First-principles data

| crystal | case | functional | remark | outward kinetic energy left to the H once it has escaped (estimated after a recoil of 5.672 eV) [eV] | outward kinetic energy left to the H once it has escaped (estimated after a recoil of 7.586 eV) [eV] |
|---|---|---|---|---|---|
| Si0.5Ge0.5(100)-(2×1), with one H on each dimer atom, then modified (added O: 19.6 per nm²) | recoil ejection of H from the surface, kick along the outward normal to the H atom, which has 1 H-O bond to the surface and lies 0.63 Å below the highest atom, 1.22 nm² cell at 0 K | r²SCAN molecular dynamics | not checked against measurements | 0.14 | 2.19 |